Mo<sub>3</sub>B<sub>2</sub> (No. 127), single-crystalline, (111) top surface, I ∥ [10-1], specularity parameter p = 0 at all surfaces by r2SCAN + a Boltzmann size-effect model (remark: not checked against measurements; its bulk resistivity comes from a calculation that missed its lab check) → square-wire resistivity at 295 K (5 nm wide) 37.1 μΩ cm, square-wire resistivity at 295 K (10 nm wide) 28.7 μΩ cm, square-wire resistivity at 295 K (20 nm wide) 24.5 μΩ cm
Heusler Ni<sub>2</sub>HfAl (No. 225), orientation-averaged, single crystal, diffuse surface scattering (p = 0) by PBEsol + a Boltzmann size-effect model (remark: not checked against measurements; its bulk resistivity comes from a calculation that missed its lab check) → square-wire resistivity at 295 K (5 nm wide) 55.6 μΩ cm, square-wire resistivity at 295 K (10 nm wide) 45.2 μΩ cm, square-wire resistivity at 295 K (20 nm wide) 40.2 μΩ cm, square-wire resistivity at 295 K (50 nm wide) 37.4 μΩ cm
PdBi (P63/mmc), (11-20) top surface, current along [0001], single crystal with fully diffuse surfaces by r2SCAN + a Boltzmann size-effect model (remark: not checked against measurements; its bulk resistivity comes from a calculation that missed its lab check) → square-wire resistivity at 295 K (5 nm wide) 43.1 μΩ cm, square-wire resistivity at 295 K (10 nm wide) 27.8 μΩ cm, square-wire resistivity at 295 K (20 nm wide) 19.8 μΩ cm
MgAg<sub>2</sub>Zn (No. 225), (111) single crystal, in-plane transport perpendicular to [10-1], fully diffuse surface scattering (p = 0) by r2SCAN + a Boltzmann size-effect model (remark: not checked against measurements; its bulk resistivity comes from a calculation that missed its lab check) → square-wire resistivity at 295 K (5 nm wide) 20.6 μΩ cm, square-wire resistivity at 295 K (10 nm wide) 12.8 μΩ cm, square-wire resistivity at 295 K (20 nm wide) 8.72 μΩ cm
breithauptite (NiSb) (P63/mmc), averaged over orientations, single crystal with fully diffuse surfaces by PBEsol + a Boltzmann size-effect model (remark: not checked against measurements; its bulk resistivity comes from a calculation that missed its lab check) → square-wire resistivity at 295 K (5 nm wide) 28.0 μΩ cm, square-wire resistivity at 295 K (10 nm wide) 18.3 μΩ cm, square-wire resistivity at 295 K (20 nm wide) 13.3 μΩ cm, square-wire resistivity at 295 K (50 nm wide) 10.4 μΩ cm
Al<sub>5</sub>Mo (No. 167), (10-10) single crystal, in-plane transport perpendicular to [-12-10], fully diffuse surface scattering (p = 0) by r2SCAN + a Boltzmann size-effect model (remark: not checked against measurements; its bulk resistivity comes from a calculation that missed its lab check) → square-wire resistivity at 295 K (5 nm wide) 61.5 μΩ cm, square-wire resistivity at 295 K (10 nm wide) 40.8 μΩ cm, square-wire resistivity at 295 K (20 nm wide) 29.8 μΩ cm
C54 titanium digermanide, upper face (010), I parallel to the (010) plane and ⊥ [100], single grain, diffuse surfaces (p = 0), lattice axes ordered a < b < c by r2SCAN + a Boltzmann size-effect model (remark: not checked against measurements; its bulk resistivity comes from a calculation that missed its lab check) → square-wire resistivity at 295 K (5 nm wide) 41.9 μΩ cm, square-wire resistivity at 295 K (10 nm wide) 27.4 μΩ cm, square-wire resistivity at 295 K (20 nm wide) 20.2 μΩ cm
L12 MgAg<sub>3</sub>, orientation-averaged, single crystal, diffuse surface scattering (p = 0) by PBEsol + a Boltzmann size-effect model (remark: not checked against measurements; its bulk resistivity comes from a calculation that missed its lab check) → square-wire resistivity at 295 K (5 nm wide) 20.0 μΩ cm, square-wire resistivity at 295 K (10 nm wide) 11.5 μΩ cm, square-wire resistivity at 295 K (20 nm wide) 7.16 μΩ cm, square-wire resistivity at 295 K (50 nm wide) 4.55 μΩ cm
LuSi (Cmcm), (110) top surface, current in that plane and perpendicular to [001], single crystal with fully diffuse surfaces by r2SCAN + a Boltzmann size-effect model (remark: not checked against measurements; its bulk resistivity comes from a calculation that missed its lab check) → square-wire resistivity at 295 K (5 nm wide) 121 μΩ cm, square-wire resistivity at 295 K (10 nm wide) 76.2 μΩ cm, square-wire resistivity at 295 K (20 nm wide) 53.9 μΩ cm
Pd2B (Pnnm), (111) top surface, current in that plane and perpendicular to [10-1], single crystal with fully diffuse surfaces by r2SCAN + a Boltzmann size-effect model (remark: not checked against measurements; its bulk resistivity comes from a calculation that missed its lab check) → square-wire resistivity at 295 K (5 nm wide) 28.2 μΩ cm, square-wire resistivity at 295 K (10 nm wide) 19.3 μΩ cm, square-wire resistivity at 295 K (20 nm wide) 14.7 μΩ cm
H-phase Ti<sub>2</sub>AlN, single-crystalline, (0001) top surface, I ∥ [11-20], specularity parameter p = 0 at all surfaces by r2SCAN + a Boltzmann size-effect model (remark: not checked against measurements; its bulk resistivity comes from a calculation that missed its lab check) → square-wire resistivity at 295 K (5 nm wide) 36.4 μΩ cm, square-wire resistivity at 295 K (10 nm wide) 25.9 μΩ cm, square-wire resistivity at 295 K (20 nm wide) 20.6 μΩ cm
LuPdIn (No. 189), single-crystalline, (10-10) top surface, I ∥ [0001], specularity parameter p = 0 at all surfaces by r2SCAN + a Boltzmann size-effect model (remark: not checked against measurements; its bulk resistivity comes from a calculation that missed its lab check; the phonons aren't converged) → square-wire resistivity at 295 K (5 nm wide) 32.6 μΩ cm, square-wire resistivity at 295 K (10 nm wide) 28.8 μΩ cm, square-wire resistivity at 295 K (20 nm wide) 27.0 μΩ cm
CaCu<sub>4</sub>In (No. 216), orientation-averaged, single crystal, diffuse surface scattering (p = 0) by PBEsol + a Boltzmann size-effect model (remark: not checked against measurements; its bulk resistivity comes from a calculation that missed its lab check) → square-wire resistivity at 295 K (5 nm wide) 37.4 μΩ cm, square-wire resistivity at 295 K (10 nm wide) 25.2 μΩ cm, square-wire resistivity at 295 K (20 nm wide) 19.0 μΩ cm, square-wire resistivity at 295 K (50 nm wide) 15.4 μΩ cm
YNi4Si (Cmmm), (101) top surface, current in that plane and perpendicular to [10-1], single crystal with fully diffuse surfaces, with the a axis shorter than b by r2SCAN + a Boltzmann size-effect model (remark: not checked against measurements; its bulk resistivity comes from a calculation that missed its lab check) → square-wire resistivity at 295 K (5 nm wide) 29.4 μΩ cm, square-wire resistivity at 295 K (10 nm wide) 20.4 μΩ cm, square-wire resistivity at 295 K (20 nm wide) 15.9 μΩ cm
LiIr (P-6m2), (0001) top surface, current along [11-20], single crystal with fully diffuse surfaces by r2SCAN + a Boltzmann size-effect model (remark: not checked against measurements; its bulk resistivity comes from a calculation that missed its lab check) → square-wire resistivity at 295 K (5 nm wide) 11.5 μΩ cm, square-wire resistivity at 295 K (10 nm wide) 9.19 μΩ cm, square-wire resistivity at 295 K (20 nm wide) 7.81 μΩ cm
ScRu2 (P63/mmc), (0001) top surface, current in that plane and perpendicular to [11-20], single crystal with fully diffuse surfaces by r2SCAN + a Boltzmann size-effect model (remark: not checked against measurements; its bulk resistivity comes from a calculation that missed its lab check) → square-wire resistivity at 295 K (5 nm wide) 101 μΩ cm, square-wire resistivity at 295 K (10 nm wide) 86.9 μΩ cm, square-wire resistivity at 295 K (20 nm wide) 80.3 μΩ cm